Calculated properties

Calculations on cubic Ba2GaSn6 (Fm-3m) with r²SCAN yield a states at the Fermi level per eV per atom of its element (Ba 5d) of 0.29, a states at the Fermi level per eV per atom of its element (Ga 4s) of 0.41, a states at the Fermi level per eV per atom of its element (Ga 4p) of 0.027, a states at the Fermi level per eV per atom of its element (Sn 5s) of 0.040 and a states at the Fermi level per eV per atom of its element (Sn 5p) of 0.36.
With r²SCAN, we obtain for triclinic Ni4Pt5 (P1) a formation energy of -0.07 eV/atom.
Calculations on orthorhombic VCr3 (Cmcm) with r²SCAN yield an interband ε2 (0.5 eV) of 37, an interband ε2 (0.75 eV) of 12, an interband ε2 (1 eV) of 8.8, an interband ε2 (1.25 eV) of 7.3, an interband ε2 (1.5 eV) of 11 and an interband ε2 (2 eV) of 34.
Calculations on hexagonal Rb6Si10O23 (P-62m) with r²SCAN yield a mean Bader charge (Rb) of 0.90 e, a mean Bader charge (Si) of 3.34 e and a mean Bader charge (O) of -1.69 e.
With r²SCAN, we obtain for orthorhombic GdY2Rh2PdTl3 (Amm2) a volume of 21.8 Å³/atom.
With r²SCAN, we obtain for BaNi2P4 (Immm) a states at the Fermi level per eV per atom of its element (Ba 5d) of 0.13, a states at the Fermi level per eV per atom of its element (Ni 3d) of 0.37 and a states at the Fermi level per eV per atom of its element (P 3p) of 0.20.
With r²SCAN+rVV10 shifted to the HSE06 gap, we obtain for PdSe2O5 (C2/c) a refractive index at 589 nm (at 7° from a) of 2.10, a refractive index at 589 nm (along b) of 2.13 and a refractive index at 589 nm (nearly perpendicular to the ab plane) of 2.14.
With r²SCAN, we obtain for monoclinic La3Au3In8 (C2/m) a plasma frequency of 2.92 eV, a rms Fermi velocity of 4.53 ×10⁵ m/s, a resistivity times mean free path of 28.2 ×10⁻¹⁶ Ω m², a lowest plasma frequency of 2.23 eV, a highest plasma frequency of 3.23 eV and a resistivity times mean free path along best axis of 22.7 ×10⁻¹⁶ Ω m².
Calculations on MgRh2Sb (I4/mmm) with r²SCAN yield an interband ε2 (3 eV) of 13 and an interband ε2 (5 eV) of 6.0.
Calculations on cubic Ni20AlB14 (Fm-3m) with r²SCAN (remark: metallic, and in good metals electrons carry most of the heat) yield a bulk over shear modulus of 2.56, a longitudinal sound speed of 7.36 km/s, a transverse sound speed of 3.73 km/s, a mean sound speed of 4.18 km/s, a Debye temperature of 610 K and a minimum lattice thermal conductivity of 2.0 W/(m K).
Calculations on monoclinic Mg5Ag5Ga2 (C2/m) with r²SCAN yield an elastic constant (C11) of 104 GPa, an elastic constant (C12) of 75.0 GPa, an elastic constant (C13) of 21.8 GPa, an elastic constant (C22) of 72.1 GPa, an elastic constant (C23) of 64.1 GPa and an elastic constant (C33) of 117 GPa.
With r²SCAN+rVV10, we obtain for Au4Bi3Sb (Pm-3m) a field gradient Vzz (Bi) of 2.29 ×10²¹ V/m², a field gradient's asymmetry (Bi) of 0.00, a quadrupole coupling size (Bi) of 23.3 MHz, a highest NQR line (Bi) of 3.89 MHz and a field gradient Vzz (Sb) of 0.00 ×10²¹ V/m².
Calculations on Ag3HfTe4 (P-43m) with r²SCAN+rVV10 yield a formation energy of -0.32 eV/atom.
With r²SCAN, we obtain for tetragonal Ca4Pd3Pt (P4/mmm) an electrons per atom (filled shells, Pd 4d) of 9.7, a band centre from the Fermi level (filled shells, Pd 4d) of -2.63 eV, an electrons per atom (filled shells, Pt 5d) of 9.5 and a band centre from the Fermi level (filled shells, Pt 5d) of -2.76 eV.
With r²SCAN, we obtain for MoPd4Pt4 (I4/mmm) a states at Fermi level with spin-orbit coupling of 0.77 per eV per atom.
With r²SCAN, we obtain for tetragonal MnCoAl2 (I4/mmm) a states at the Fermi level of 0.40 per eV per atom.
With HSE06, we obtain for C12H12Cl4Cu2N6 (C2/c) a sizes of the largest moments within atomic spheres (Cu) of 0.68 μB.
With r²SCAN, we obtain for monoclinic ZrPd2Au6 (C2/m) a mean Bader basin volume (Zr) of 12.3 Å³, a mean Bader basin volume (Pd) of 16.4 Å³ and a mean Bader basin volume (Au) of 18.3 Å³.
Calculations on cubic Sr12Ga6Sn (Im-3) with r²SCAN yield a states at the Fermi level of 0.76 per eV per atom.
Calculations on Sr3Al2O6 (I4/mmm) with r²SCAN yield a hole mass (in the ab plane) of 0.77 m_e.
With r²SCAN, we obtain for monoclinic K2TlLaF8 (P2/m) an electron mass (along a) of 0.78 m_e, an electron mass (along b) of 1.6 m_e and an electron mass (along c) of 1.7 m_e.
With r²SCAN, we obtain for LaNi2SnAs (P4/nmm) a formation energy of -0.72 eV/atom.
Calculations on tetragonal YPt2Au (I4/mmm) with r²SCAN yield a states at the Fermi level of 0.30 per eV per atom.
With r²SCAN, we obtain for orthorhombic La2Al3Sn (Pmm2) an absorption of a small sphere in water (400 to 700 nm) of 15 μm²/μm³ and an absorption of a small sphere in water (700 to 1350 nm) of 3.8 μm²/μm³.